Simulation summary

r2SCAN+rVV10 run on α-cristobalite SiO2(101) with 4.9 single silanols per nm², band of the O-H stretch of OH bonded to Hf (the highest in wavenumber of 3 such; one mode per cell) at the reacting site before the step Hf-O-H* + Ti(OMe)4 → Hf-O-Ti(OMe)3* + MeOH (earlier: HfCl4 binds at O-H and loses Cl as HCl, then H2O replaces the grafted group's Cl with OH, releasing HCl (three times)), 1.6 nm² cell (remark: such values missed their lab check in r2SCAN+rVV10) finished: ω_harm = 3928 cm-1, Morse-corrected vibrational frequency = 3743 cm-1, harmonic freq. (deuterated, H → D) = 2864 cm-1